Computed values

rMS-RPBEl run on FeRh₄Si₂(101̄1) slab [R3̄m, #166], 6.9-Å-thick slab (remark: doubtful: it includes the strain energy of another functional's geometry) finished: surface formation energy = 2.13 J m⁻²
r²SCAN run on TiRhSi(100) slab [Pnma, #62], 9.3-Å-thick slab finished: surface formation energy = 2.51 J m⁻²